DFT results

At the ωB97M-V//ωB97X-D3(BJ) level, the gas-phase dissociative ionization e⁻ + YCl3(NCMe) → YCl2(NCMe)⁺ + Cl + 2 e⁻ (NCMe: acetonitrile) (remark: not checked against measurements) shows a thermochemical threshold energy at 0 K of 10.87 eV.
At the rev-vdW-DF2 level, the reaction Rh(acac)3* + H* → Rh(acac)2* + Hacac* on Rh(111) (Hacac: acetylacetone (enol), acac: acetylacetonate) (remark: this method missed its lab check; only an estimate, as no saddle converged) shows an activation barrier from the separately adsorbed reactants of 1.58 eV.
At the DFT (r2SCAN) level, amorphous InGaZnO$_{4}$ with an O vacancy, quenched at a rate of 3 K/ps (mean over O sites bonded to 3 In + 1 Ga) (remark: a learned potential made the glass; not checked against measurements) shows an energy relative to the average O site (charge +2) of 0.01 eV.
At the a collision-limit estimate on r2SCAN-D4//PBE0-D3(BJ) level, the gas-phase reaction WCl5(SMe2) → WCl5 + Me2S (remark: not checked against measurements; spin-orbit coupling is treated only roughly) shows a log10 of an upper bound on the high-pressure rate constant in s⁻¹ (200 °C) of 8.3, a log10 of an upper bound on the high-pressure rate constant in s⁻¹ (300 °C) of 10.0 and a log10 of an upper bound on the high-pressure rate constant in s⁻¹ (400 °C) of 11.2.